Computed values

* orthorhombic calcium ytterbium indium sulfide (CaYbInS4) (Pnma), absolute temperature 600 K: r2SCAN+rVV10 frequency below which heat is carried (50%) 32 cm-1, frequency below which heat is carried (90%) 116 cm-1
* orthorhombic dysprosium hafnium sulfide (Dy2HfS5) (Pnma), absolute temperature 600 K: r2SCAN frequency below which heat is carried (50%) 41 cm-1, frequency below which heat is carried (90%) 109 cm-1